Within HSE06 (partly with r2SCAN force constants) + T-matrix and Boltzmann transport, H on O's site in alpha-Al2O3 (R-3c) (charge -1, H relaxed off the site, like an interstitial beside a vacancy, no free-carrier scattering, 1e20 defects/cm³, averaged over directions) (remark: the same calculation in r2SCAN missed its lab check on dopants that give free carriers) is found to have a lattice thermal conductivity κ_L at 300 K in the mass-only approximation for defect scattering of 37.0 W/mK.

Within ωB97M-V/SMD//B3LYP-D4, the reaction Si(SiH3)2(OH)-SiH3 + F⁻ (Si-Si cleavage, aqueous, Si cluster model) (6 further explicit waters, etchant at 1 mol/L, associative path) (remark: this method missed its lab check; rough, as its top isn't a saddle) is found to have a gas-phase electronic component of the free-energy barrier at 25 °C of -21.0 kJ/mol, a continuum solvation contribution to the Gibbs energy of activation at 25 °C of 29.0 kJ/mol, a ZPE contribution to ΔG‡ at 25 °C of -0.1 kJ/mol, a thermal enthalpy correction to ΔG‡ (excluding ZPE) at 25 °C of 1.7 kJ/mol and a ΔG‡ − ΔH‡ at 25 °C (entropic term, −TΔS‡) of 50.0 kJ/mol.